First-principles data

With HSE06 on r²SCAN geometries, we obtain for an O atom (neighbours Ga at 1.85 Å (which has 4 O), Ga at 1.89 Å (4 O), In at 2.15 Å (3 O); 3.87 Å from the defect) at an O vacancy holding one H (charge 0; as H on metal; the missing O was bonded to 3 In and 1 Ga; nearest metals Ga at 2.1 Å, In at 2.5 Å, In at 2.7 Å, In at 3.2 Å and In at 3.2 Å) in non-crystalline In-Ga oxide of metal composition In:Ga = 1:1 (remark: not checked against measurements; a learned potential made the glass; this form is never the stable one in HSE06) an isotropic ¹⁷O hyperfine coupling of -51.9 MHz, a principal ¹⁷O hyperfine value (smallest in size) of -41.7 MHz, a principal ¹⁷O hyperfine value (middle in size) of -42.2 MHz and a principal ¹⁷O hyperfine value (largest in size) of -71.8 MHz.
Calculations on an O atom (neighbours Zn at 1.98 Å (which has 4 O), Zn at 2.01 Å (2 O), In at 2.19 Å (6 O), In at 2.26 Å (5 O); 2.77 Å from the defect) at an O vacancy with one H 2.1 Å away (charge 0; as H on metal; the missing O was bonded to 1 In, 1 Ga and 2 Zn; the metals nearest to the vacant site are Zn at 1.6 Å, Zn at 1.9 Å, In at 2.2 Å, Ga at 3.0 Å and Ga at 3.5 Å) in amorphous In-Ga-Zn-O (In:Ga:Zn = 1:1:2) with LAK on r²SCAN geometries (remark: not checked against measurements; a learned potential made the glass; it may ionize in a larger cell; this form is never the stable one in HSE06) yield an isotropic ¹⁷O hyperfine coupling of -28.2 MHz, a principal ¹⁷O hyperfine value (smallest in size) of -21.3 MHz, a principal ¹⁷O hyperfine value (middle in size) of -21.6 MHz and a principal ¹⁷O hyperfine value (largest in size) of -41.8 MHz.
With r2SCAN, we obtain for an O atom (neighbours Ga at 1.92 Å (which has 5 O), In at 2.06 Å (4 O), Zn at 2.07 Å (4 O), Zn at 2.08 Å (4 O); 3.68 Å from the defect) at an O vacancy holding one H (charge 0; as H on metal; the missing O was bonded to 3 In and 1 Zn; nearest metals In at 2.0 Å, In at 2.1 Å, In at 2.4 Å, Zn at 2.5 Å and Zn at 3.5 Å) in amorphous In-Ga-Zn-O (In:Ga:Zn = 2:1:1) (remark: not checked against measurements; a learned potential made the glass; it may ionize in a larger cell; this form is never the stable one in HSE06) an isotropic ¹⁷O hyperfine coupling of -44.4 MHz, a principal ¹⁷O hyperfine value (smallest in size) of -35.0 MHz, a principal ¹⁷O hyperfine value (middle in size) of -35.2 MHz and a principal ¹⁷O hyperfine value (largest in size) of -63.1 MHz.
Calculations on an O atom (neighbours Ga at 1.89 Å (which has 3 O), Ga at 1.90 Å (5 O), Ga at 1.93 Å (5 O); 2.57 Å from the defect) at an O vacancy with one H 2.1 Å away (charge 0; as H on metal; the missing O was bonded to 3 Ga; the metals nearest to the vacant site are Ga at 1.7 Å, Ga at 2.2 Å, Ga at 2.4 Å, Ga at 3.2 Å and Ga at 3.4 Å) in non-crystalline In-Ga oxide of metal composition In:Ga = 1:5 with HSE06 on r²SCAN geometries (remark: not checked against measurements; a learned potential made the glass; this form is never the stable one in HSE06) yield an isotropic ¹⁷O hyperfine coupling of -64.6 MHz, a principal ¹⁷O hyperfine value (smallest in size) of -50.9 MHz, a principal ¹⁷O hyperfine value (middle in size) of -51.5 MHz and a principal ¹⁷O hyperfine value (largest in size) of -91.4 MHz.
Calculations on an O atom (neighbours Zn at 1.85 Å (which has 3 O), In at 2.06 Å (4 O), In at 2.10 Å (6 O); 3.24 Å from the defect) at an O vacancy with one H 6.0 Å away (charge 0; as H on metal; the missing O was bonded to 1 In and 2 Ga; the metals nearest to the vacant site are In at 2.0 Å, Zn at 2.2 Å, Ga at 2.5 Å, Ga at 3.0 Å and In at 3.1 Å) in amorphous In-Ga-Zn-O (In:Ga:Zn = 2:3:1) with r2SCAN (remark: not checked against measurements; a learned potential made the glass; this form is never the stable one in HSE06) yield an isotropic ¹⁷O hyperfine coupling of -64.2 MHz, a principal ¹⁷O hyperfine value (smallest in size) of -54.1 MHz, a principal ¹⁷O hyperfine value (middle in size) of -54.4 MHz and a principal ¹⁷O hyperfine value (largest in size) of -84.1 MHz.
With HSE06 on r²SCAN geometries, we obtain for an O atom (neighbours Ga at 1.82 Å (which has 3 O), In at 2.15 Å (5 O), In at 2.20 Å (6 O); 3.65 Å from the defect) at an O vacancy holding one H (charge 0; as H on metal; the missing O was bonded to 1 In, 1 Ga and 2 Zn; nearest metals Zn at 1.9 Å, Ga at 1.9 Å, Zn at 2.4 Å, In at 2.4 Å and Ga at 2.6 Å) in amorphous In-Ga-Zn-O (In:Ga:Zn = 3:2:1) (remark: not checked against measurements; a learned potential made the glass; this form is never the stable one in HSE06) an isotropic ¹⁷O hyperfine coupling of -26.0 MHz, a principal ¹⁷O hyperfine value (smallest in size) of -13.5 MHz, a principal ¹⁷O hyperfine value (middle in size) of -13.8 MHz and a principal ¹⁷O hyperfine value (largest in size) of -50.8 MHz.
With LAK on r²SCAN geometries, we obtain for an O atom (neighbours Ga at 1.82 Å (which has 3 O), Zn at 1.93 Å (5 O), Zn at 1.94 Å (4 O); 2.26 Å from the defect) at an O vacancy holding one H (charge 0; as H on metal; the missing O was bonded to 2 Ga and 2 Zn; nearest metals Ga at 1.8 Å, Zn at 1.8 Å, Zn at 2.5 Å, Ga at 2.6 Å and Zn at 3.3 Å) in amorphous In-Ga-Zn oxide (In:Ga:Zn = 1:1:4) (remark: not checked against measurements; a learned potential made the glass; it may ionize in a larger cell; this form is never the stable one in HSE06) an isotropic ¹⁷O hyperfine coupling of -37.2 MHz, a principal ¹⁷O hyperfine value (smallest in size) of -21.8 MHz, a principal ¹⁷O hyperfine value (middle in size) of -22.0 MHz and a principal ¹⁷O hyperfine value (largest in size) of -67.9 MHz.
With LAK on r²SCAN geometries, we obtain for an O atom (neighbours Ga at 1.85 Å (which has 4 O), Zn at 1.96 Å (3 O), Zn at 2.00 Å (4 O), Zn at 2.01 Å (4 O); 5.38 Å from the defect) at an O vacancy holding one H (charge 0; as H on metal; the missing O was bonded to 4 Zn; nearest metals Zn at 1.8 Å, Zn at 1.9 Å, Zn at 2.1 Å, Zn at 2.4 Å and Zn at 3.6 Å) in non-crystalline Ga-Zn oxide of metal composition Ga:Zn = 1:5 (remark: not checked against measurements; a learned potential made the glass; this form is never the stable one in HSE06) an isotropic ¹⁷O hyperfine coupling of -49.8 MHz, a principal ¹⁷O hyperfine value (smallest in size) of -40.3 MHz, a principal ¹⁷O hyperfine value (middle in size) of -40.5 MHz and a principal ¹⁷O hyperfine value (largest in size) of -68.8 MHz.
With HSE06 on r²SCAN geometries, we obtain for an O atom (neighbours Ga at 1.79 Å (which has 4 O), In at 2.06 Å (4 O), In at 2.19 Å (6 O); 2.96 Å from the defect) at an O vacancy (charge +1; the missing O was bonded to 1 In and 2 Ga; nearest metals Ga at 2.0 Å, In at 2.0 Å, Ga at 2.5 Å, Ga at 3.0 Å and Ga at 3.4 Å) in amorphous In-Ga oxide (In:Ga = 1:2) (remark: not checked against measurements; a learned potential made the glass; this form is never the stable one in HSE06) an isotropic ¹⁷O hyperfine coupling of -64.3 MHz, a principal ¹⁷O hyperfine value (smallest in size) of -54.4 MHz, a principal ¹⁷O hyperfine value (middle in size) of -54.7 MHz and a principal ¹⁷O hyperfine value (largest in size) of -83.7 MHz.
With HSE06 on r²SCAN geometries, we obtain for an O atom (neighbours Ga at 1.86 Å (which has 4 O), Ga at 1.91 Å (4 O), Ga at 2.06 Å (4 O); 5.71 Å from the defect) at an O vacancy holding one H (charge 0; as H on metal; the missing O was bonded to 3 Ga; nearest metals Ga at 1.5 Å, Ga at 2.0 Å, Ga at 3.0 Å, Ga at 3.2 Å and Ga at 3.3 Å) in amorphous Ga2O3 (remark: not checked against measurements; a learned potential made the glass; this form is never the stable one in HSE06) an isotropic ¹⁷O hyperfine coupling of -191 MHz, a principal ¹⁷O hyperfine value (smallest in size) of -178 MHz, a principal ¹⁷O hyperfine value (middle in size) of -179 MHz and a principal ¹⁷O hyperfine value (largest in size) of -218 MHz.
With HSE06 on r²SCAN geometries, we obtain for an O atom (neighbours Zn at 1.93 Å (which has 5 O), In at 2.09 Å (5 O), In at 2.12 Å (4 O), Zn at 2.36 Å (4 O); 4.39 Å from the defect) at an O vacancy holding one H (charge 0; as H on metal; the missing O was bonded to 3 In; nearest metals In at 2.0 Å, In at 2.2 Å, In at 2.3 Å, Zn at 3.1 Å and In at 3.1 Å) in amorphous InGaZnO4 (remark: not checked against measurements; a learned potential made the glass; the structure isn't a minimum in HSE06; it may ionize in a larger cell; this form is never the stable one in HSE06) an isotropic ¹⁷O hyperfine coupling of -59.0 MHz, a principal ¹⁷O hyperfine value (smallest in size) of -48.5 MHz, a principal ¹⁷O hyperfine value (middle in size) of -48.7 MHz and a principal ¹⁷O hyperfine value (largest in size) of -79.7 MHz.
Calculations on an O atom (neighbours Ga at 1.84 Å (which has 4 O), Ga at 1.85 Å (4 O), Ga at 1.92 Å (5 O); 2.44 Å from the defect) at interstitial H (charge 0; as unbonded H; nearest metals Zn at 2.4 Å, Ga at 2.6 Å, Ga at 2.7 Å, Ga at 2.7 Å and Ga at 2.8 Å) in amorphous Ga-Zn oxide (Ga:Zn = 5:1) with r2SCAN (remark: a learned potential made the glass; this form is never the stable one in HSE06) yield an isotropic ¹⁷O hyperfine coupling of -30.0 MHz, a principal ¹⁷O hyperfine value (smallest in size) of -23.7 MHz, a principal ¹⁷O hyperfine value (middle in size) of -23.9 MHz and a principal ¹⁷O hyperfine value (largest in size) of -42.3 MHz.